## ScAsSe3 (space group Pnma)
HSE results
calculated least direct gap: 1.62 eV